First-principles data

alpha-quartz SiO₂, Sn_Si–C_Si complex, charge 0, C1 symmetry, atom: the defect's C, with 4 O as neighbours by r²SCAN (remark: the structure may be metastable in r2SCAN) => Einstein frequency along the stiffest axis (all other atoms fixed) 960 cm-1, Einstein-oscillator wavenumber ν̃_E for one atom vibrating along its second-stiffest axis in an otherwise rigid lattice 947 cm-1, lowest vibrational wavenumber from the single-atom partial Hessian (all other atoms frozen) 915 cm-1